## AlGaInScO6 (#146), 1 + 1 superlattice
PBE results
density ρ: 5.436 g/cm^3
average nearest-neighbor distance: 1.964 Å
lattice parameter a: 5.210 Å
cell length c: 13.74 Å
average distance d_avg from In to the 6 nearest atoms: 2.203 Å
average distance d_avg from Sc to the 6 nearest atoms: 2.130 Å